DFT results

Compound  Space group  System  measured  Theory  Result
SnGe₂Si₃N₈  C2/m  under uniaxial strain of +3.6% in the [100] direction  -  DFT (PBEsol)  a 10.31 Å; length of lattice vector b 5.681 Å; lattice constant c 5.791 Å; calculated density 5.540 g/cm3; ⟨dNN⟩ 1.868 Å; shortest Si nearest-neighbour distance 1.802 Å
SbMnO₃  I4mm  -  -  rev-vdW-DF2  a 5.159 Å; lattice constant c 9.257 Å; calculated density 6.056 g/cm3; ⟨dNN⟩ 1.985 Å
MgCd₂Se₃  P2₁  under uniaxial strain of +0.5% in the [010] direction  -  r2SCAN meta-GGA  a 4.293 Å; length of lattice vector b 6.987 Å; lattice constant c 11.41 Å; calculated density 4.802 g/cm3; ⟨dNN⟩ 2.603 Å; shortest Cd nearest-neighbour distance 2.653 Å
ScBiAl₂O₆  R3  -  -  DFT (PBE)  a 5.273 Å; lattice constant c 13.37 Å; calculated density 6.251 g/cm3; ⟨dNN⟩ 1.972 Å; shortest O nearest-neighbour distance 1.886 Å; largest O–ligand distance in the first coordination shell 2.346 Å
1:2 ordered perovskite Ba₃MgNb₂O₉  -  P = 2.5 GPa  Ba3MgNb2O9 (1:2 ordered hexagonal perovskite, P-3m1) at ambient pressure: a = 5.775, c = 7.088 Å, density = 6.236 g/cm³ (theoretical density from lattice parameters)  r2SCAN meta-GGA  a 5.750 Å; lattice constant c 7.056 Å; calculated density 6.297 g/cm3; ⟨dNN⟩ 2.156 Å; shortest O nearest-neighbour distance 1.921 Å; largest O–ligand distance in the first coordination shell 2.098 Å
MoTaTe₄  P6̄m2  -2% equibiaxial strain in (0001)  -  rev-vdW-DF2  a 3.534 Å; lattice constant c 14.07 Å; calculated density 8.595 g/cm3; ⟨dNN⟩ 2.756 Å; shortest Te nearest-neighbour distance 2.731 Å; largest Te–ligand distance in the first coordination shell 2.781 Å
In₃AlGa₂P₃As₃  P31m  -0.5% equibiaxial strain in (0001)  -  DFT (PBE)  a 7.091 Å; lattice constant c 13.69 Å; calculated density 4.617 g/cm3; ⟨dNN⟩ 2.500 Å; shortest P nearest-neighbour distance 2.462 Å; largest P–ligand distance in the first coordination shell 2.584 Å
Cr₂AlC MAX phase  P6₃/mmc  P = 3 GPa  Cr2AlC (H phase, P63/mmc) at ambient pressure: a = 2.86, c = 12.82 Å; Cr2AlC (P63/mmc) at ambient pressure: density = 5.24 g/cm³ (theoretical density from lattice parameters)  DFT (PBE)  a 2.829 Å; lattice constant c 12.64 Å; calculated density 5.422 g/cm3; ⟨dNN⟩ 2.128 Å; mean Cr-site bond distance (CN = 3) 1.955 Å
HfW₂TiO₈  Pm  P = 8 GPa  -  r2SCAN meta-GGA  a 4.757 Å; length of lattice vector b 2.911 Å; lattice constant c 9.574 Å; calculated density 9.043 g/cm3; ⟨dNN⟩ 1.958 Å; mean W-site bond distance (CN = 6) 2.015 Å
C15 NbCr2  Fd-3m  -  a = 6.99 Å (MgCu2 type), density = 7.7 g/cm³  DFT (PBE)  a 6.941 Å; calculated density 7.823 g/cm3; ⟨dNN⟩ 2.595 Å; shortest Cr nearest-neighbour distance 2.454 Å; largest Cr–ligand distance in the first coordination shell 2.454 Å
AuNiO₂  P6₃/mmc  -  -  DFT (PBEsol)  a 2.924 Å; lattice constant c 12.05 Å; calculated density 10.71 g/cm3; ⟨dNN⟩ 1.970 Å; shortest Au nearest-neighbour distance 2.047 Å; largest Au–ligand distance in the first coordination shell 2.047 Å
MoTaSe4  P-6m2  at 1.5 GPa  -  rev-vdW-DF2  a 3.359 Å; lattice constant c 12.66 Å; calculated density 7.956 g/cm3; ⟨dNN⟩ 2.566 Å; mean Ta-site bond distance (CN = 6) 2.585 Å